Simulation summary

At the MACE-MPA-0 (machine-learned potential) level, Zr6N5O in C2/m shows a θD^el of 565.3 K.

According to PBEsol, ZrTi3Nb3 in P21/m has a θD^el of 241.0 K.

According to PBEsol, MgB2S4 in I4/m has a θD^el of 424.9 K.

According to MEAM (force field), Fe5Mn2Ni5 in C2/m has a θD^el of 406.1 K.

At the PET-OMat-S (machine-learned potential) level, Sc4BiTe2Se in I4/mmm shows a θD^el of 244.7 K.

According to r2SCAN, In2AsSb in Pmc21 has a θD^el of 220.9 K.

According to HSE06, PtRhNiAl3 in I4/mmm has a θD^el of 427.9 K.

At the r2SCAN level, ZnGa2SeTe3 in P1 shows a θD^el of 222.2 K.